Calculations on LiRb5O2Te (P4/mmm, #123) with r2SCAN+rVV10 shifted to the HSE06 gap yield a refractive index at 589 nm (E ⊥ c) of 1.93 and a c-axis refractive index at 589 nm of 1.91.
With r2SCAN shifted to the HSE06 gap, we obtain for In2YK3O6 (C2/m, #12) a refractive index n for 589 nm light polarised normal to (001) of 1.83, a refractive index at 589 nm for light polarized along a of 1.91 and a refractive index at 589 nm for light polarized along b of 1.91.